DFT results

Crystal, System, Method, ν_imag of the transition state (lower bound) [cm-1]
α-cristobalite SiO2(101) with 4.9 single Si-OH groups per nm², "etch step (*CH2)2(*O)SiF + HF(g) + HF(g) → (*CH2)(*O)SiF2 + *CH3 + HF(g) (HF breaking the Si-C back bond, with a second HF as the proton's relay; CH2 in place of two of the site's O neighbours), 1.63 nm² slab cell", r²SCAN+rVV10, 703